Simulation summary

PET-MAD-S 1.6 (machine-learned potential) predicts that HgZn7S8 (space group P3m1) has a formation energy of -0.9 eV per atom. r2SCAN gives Sn5Se7 (space group C2/m, No. 12) a formation energy of -0.4 eV per atom. HSE06 gives Hf2ZrSnSe6S2 (space group C2) (remark: doubtful: it includes the strain energy of another functional's geometry) a formation energy of -1.2 eV per atom. PBEsol gives AgSiAs (space group R3m, No. 160) a formation energy of 0.1 eV per atom. r2SCAN predicts that Nb2WVC4 (space group P3m1) has a formation energy of -0.2 eV per atom. LDA predicts that BaYAgS2Se (space group Cmcm) (remark: doubtful: it includes the strain energy of another functional's geometry) has a formation energy of -1.7 eV per atom. PET-OMat-S (machine-learned potential) gives PdAgAl2 (space group P4/mmm) a formation energy of -0.5 eV per atom. vdW-DF-C09 gives BaGa4Ge3 (space group P4/mmm) a formation energy of -0.3 eV per atom. PBEsol predicts that BaCdO2 (space group Pnma, No. 62) has a formation energy of -1.9 eV per atom. HSE06 predicts that Ta4Mo (space group R-3m, No. 166) has a formation energy of -0.1 eV per atom. LDA predicts that LaYIr2B2N2 (space group P4mm, No. 99) has a formation energy of -1.3 eV per atom. r²SCAN+rVV10 gives TaPt (space group P4/mmm, No. 123) a formation energy of -0.7 eV per atom. rVV10 gives ReMo2S4SeTe (space group Cm) a formation energy of -0.6 eV per atom. r²SCAN-L predicts that LiCu2Si (space group Fm-3m) has a formation energy of -0.2 eV per atom. LDA gives Ba4Tl3InAs4 (space group Cm, No. 8) (remark: doubtful: it includes the strain energy of another functional's geometry) a formation energy of -0.7 eV per atom. OFR2 predicts that Rb2CaCd2O4 (space group C2/m, No. 12) has a formation energy of -1.6 eV per atom. rev-vdW-DF2 predicts that SrMg3Ag2 (space group P6/mmm, No. 191) has a formation energy of -0.2 eV per atom. vdW-DF-cx predicts that BaSrHf3Se8 (space group Cm, No. 8) (remark: doubtful: it includes the strain energy of another functional's geometry) has a formation energy of -1.5 eV per atom. PET-OMAD-S (machine-learned potential) predicts that MgSn2 (space group R32, No. 155) has a formation energy of -0.1 eV per atom. WC gives Rb2Li2OBr2 (space group I4/mmm, No. 139) (remark: doubtful: it includes the strain energy of another functional's geometry) a formation energy of -1.6 eV per atom. r2SCAN predicts that Cs2Sn2Br5I (space group Amm2, No. 38) has a formation energy of -1.4 eV per atom. r2SCAN predicts that CaNiZnAl2 (space group I4mm) has a formation energy of -0.4 eV per atom. PBEsol gives MgCuAl (space group Cmcm, No. 63) a formation energy of -0.1 eV per atom. vdW-DF3-opt2 predicts that ordered Sn0.25Si0.375Ge0.375 (space group Cm, No. 8) has a formation energy of 0.1 eV per atom. optB86b-vdW gives Y6AsPS4 (space group C2/m) (remark: doubtful: it includes the strain energy of another functional's geometry) a formation energy of -2.1 eV per atom. MS2 gives WNi3 (space group Pm-3n) (remark: doubtful: it includes the strain energy of another functional's geometry) a formation energy of 0.0 eV per atom. vdW-DF2 predicts that MoNi4 (space group I4/m) has a formation energy of -0.1 eV per atom. PET-OMAD-S (machine-learned potential) gives Si5Sn (space group P3m1, No. 156) a formation energy of 0.1 eV per atom. SOGGA predicts that Pb5S2SeTe2 (space group C2/m, No. 12) (remark: doubtful: it includes the strain energy of another functional's geometry) has a formation energy of -0.4 eV per atom. LDA predicts that WAl2 (space group Cmcm, No. 63) (remark: doubtful: it includes the strain energy of another functional's geometry) has a formation energy of -0.1 eV per atom. r²SCAN+D3(BJ) gives YGaTe3 (space group Cmc21, No. 36) a formation energy of -1.0 eV per atom. r2SCAN predicts that Ta4Rh (space group I4/m, No. 87) has a formation energy of -0.2 eV per atom.